| compound | system | theory | remark | result |
|---|---|---|---|---|
| H$_{2}$O* + F* → HF* + OH* on Mo(110) predosed to 10.7 F per nm² | supercell area of 1.12 nm² | rev-vdW-DF2 | the layer has a lower arrangement that the search missed; the layer rearranges into a higher form than its reference, and a lower one may exist | d$_{TS}$(O-H), breaking bond 2.68 angstrom; H-F bond length in the transition state (forming bond) 0.94 angstrom; absolute value of the transition-state imaginary frequency, frozen slab 78 1/cm; net adsorbate charge at the transition state from Bader analysis -0.56 e; zero-point energy correction to the forward activation energy -0.10 eV |
| elementary step *OH → *H + *O on Ir(111) | - | rev-vdW-DF2 | - | d$_{TS}$(O-H), breaking bond 1.43 angstrom; absolute value of the transition-state imaginary frequency, frozen slab 1202 1/cm; net adsorbate charge at the transition state from Bader analysis -0.54 e; zero-point energy correction to the forward activation energy -0.17 eV |
| H$_{2}$O_ads + O_ads → 2 OH_ads on the (0001) surface of ruthenium | - | rev-vdW-DF2 | - | d$_{TS}$(O-H), breaking bond 1.30 angstrom; H-O bond length in the transition state (forming bond) 1.16 angstrom; absolute value of the transition-state imaginary frequency, frozen slab 786 1/cm; net adsorbate charge at the transition state from Bader analysis -0.92 e; zero-point energy correction to the forward activation energy -0.11 eV |
| H-transfer step from adsorbed CH$_{3}$OH to the Rh(211) surface, CH$_{3}$OH* → CH$_{3}$O* + H* | - | rev-vdW-DF2 | - | d$_{TS}$(O-H), breaking bond 1.38 angstrom; absolute value of the transition-state imaginary frequency, frozen slab 1212 1/cm; net adsorbate charge at the transition state from Bader analysis -0.24 e; zero-point energy correction to the forward activation energy -0.23 eV |